Calculated properties

Calculations on AuCo2InSn4 (P-3m1) with DFT (PBEsol) yield a volume of 19.9 Å³/atom. Calculations on monoclinic NiPd2CoGe8 (C2, No. 5) with r2SCAN meta-GGA yield a volume of 15.9 Å³/atom. With WC, we obtain for tetragonal PbRb2Br2I2 (I4/mmm, No. 139) a volume of 43.5 Å³/atom. With MACE-MPA-0 (machine-learned potential), we obtain for CdZnO2 (I-42d) a volume of 14.5 Å³/atom. With DFT (PBEsol), we obtain for rhombohedral Zn4MgSeTe4 (R3m, No. 160) a volume of 27.8 Å³/atom. With PET-OMat-S (machine-learned potential), we obtain for triclinic PtNi3Pd8 (P1, No. 1) (under uniaxial strain of +1.6% in the [100] direction) a volume of 14.4 Å³/atom. Calculations on tetragonal Ga2Co5Mn (I4/mmm, No. 139) (under biaxial strain of +1% in the (110) plane) with PET-OMat-S (machine-learned potential) yield a volume of 11.8 Å³/atom. With MACE-MPA-0 (machine-learned potential), we obtain for monoclinic Ti4Ge2SnPb (P2/m, No. 10) a volume of 19.2 Å³/atom. With DFT (PBEsol), we obtain for Mn4Pd5 (I4/mmm) (remark: not the ground state) a volume of 14.4 Å³/atom. With r2SCAN meta-GGA, we obtain for rhombohedral Pb4GeS2Se3 (R3m, No. 160) a volume of 27.0 Å³/atom. Calculations on monoclinic Sn2CdNa6 (C2/m, No. 12) with r2SCAN meta-GGA yield a volume of 28.9 Å³/atom. Calculations on tetragonal AlFe2TiO6 (P4/mmm, No. 123) with DFT (PBEsol) (remark: doubtful) yield a volume of 9.8 Å³/atom. With SevenNet-0 (machine-learned potential), we obtain for trigonal IrRbSbO6 (P312, No. 149) a volume of 17.1 Å³/atom. With DFT (PBEsol), we obtain for tetragonal Fe2CeBaO6 (P4/mmm, No. 123) (remark: doubtful) a volume of 11.1 Å³/atom. With Stillinger-Weber (force field), we obtain for trigonal Cd6S4SeTe (P3m1, No. 156) a volume of 26.7 Å³/atom. Calculations on rhombohedral HfAg2TeO6 (R3, No. 146) with DFT (PBEsol) yield a volume of 13.6 Å³/atom.